Formula & Space group & Case & Theory & Remark & Result \\
\hline
L12 AgCu3 & - & with the lattice vectors of PdCu3 & HSE06 & doubtful: the k-mesh, or the interpolation on it, may be too coarse & N(E) within ~0.2 eV of EF 0.287 states/eV per atom; ⟨vF⟩ 10.64 10⁵ m/s \\
Pd-Ag compound Pd4Ag & No. 166 & - & r²SCAN & - & N(E) within ~0.2 eV of EF 1.551 states/eV per atom \\
Cr3Ge & Fm-3m & +1% biaxial strain in the (111) plane & r²SCAN & - & N(E) within ~0.2 eV of EF 0.620 states/eV per atom; ⟨vF⟩ 2.421 10⁵ m/s; spin polarisation near the Fermi level -93.92 %; largest single-site spin moment (m_max) 2.913 Bohr magnetons; μ_orb of the most magnetic element -0.003 Bohr magnetons; energy relative to the unstrained structure 1.816 meV/atom \\
Ta-Ru compound Ta3Ru & No. 123 & biaxial ε∥ = -0.75%, (001) plane & PBEsol & - & N(E) within ~0.2 eV of EF 0.448 states/eV per atom; ⟨vF⟩ 5.502 10⁵ m/s; energy relative to the unstrained structure 2.439 meV/atom; half-trace of the in-plane stress tensor (compression negative) -3.144 GPa \\
Hf4Ru2NiGa & R-3m & - & PBEsol & - & N(E) within ~0.2 eV of EF 0.690 states/eV per atom \\
VW2Si6 & Immm & at 16 GPa & LAK & - & N(E) within ~0.2 eV of EF 0.258 states/eV per atom \\
ordered TiSi0.5Ge0.5 & No. 47 & +3% [001]/[100] shear strain & LAK & - & N(E) within ~0.2 eV of EF 0.522 states/eV per atom; ⟨vF⟩ 3.968 10⁵ m/s; energy relative to the unstrained structure 2.958 meV/atom; tangential stress 1.989 GPa \\
hafnium niobium molybdenum sulfide (HfNbMoS6) & No. 146 & - & OFR2 & not the ground state & N(E) within ~0.2 eV of EF 0.496 states/eV per atom; spin polarisation near the Fermi level 13.37 %; largest single-site spin moment (m_max) 1.372 Bohr magnetons \\
Hf-Pt-Al compound Hf6PtAl2 & No. 189 & - & LDA & - & N(E) within ~0.2 eV of EF 0.910 states/eV per atom \\
La-Zn-Ga compound LaZnGa & No. 194 & - & HISS & - & N(E) within ~0.2 eV of EF 0.307 states/eV per atom \\
hafnium iron germanide (HfFeGe) & No. 194 & - & r²SCAN & - & N(E) within ~0.2 eV of EF 1.027 states/eV per atom; spin polarisation near the Fermi level -46.63 %; largest single-site spin moment (m_max) 2.427 Bohr magnetons \\
titanium niobium telluride (Ti2NbTe4) & No. 12 & ε_biax = +2.25% in the (001) plane, all other strains zero & PBEsol & - & N(E) within ~0.2 eV of EF 0.859 states/eV per atom; spin polarisation near the Fermi level 5.61 %; largest single-site spin moment (m_max) 0.370 Bohr magnetons; energy relative to the unstrained structure 10.05 meV/atom; half-trace of the in-plane stress tensor (compression negative) 3.311 GPa \\
ScAsRu2O6 & No. 12 & - & mBEEF & - & N(E) within ~0.2 eV of EF 0.582 states/eV per atom \\
copper nickel carbide (Cu3Ni3C2) & No. 155 & - & MGGAC & - & N(E) within ~0.2 eV of EF 0.411 states/eV per atom \\
Co5Al4 & I4/mmm & -4.5% biaxial strain in the (001) plane, other dimensions held & LDA & - & N(E) within ~0.2 eV of EF 1.134 states/eV per atom; spin polarisation near the Fermi level -13.86 %; largest single-site spin moment (m_max) 0.147 Bohr magnetons \\
CeSF & No. 129 & - & r²SCAN & doubtful: the average over energy may be far from the value at the Fermi level itself, and can even change the other way & N(E) within ~0.2 eV of EF 1.564 states/eV per atom \\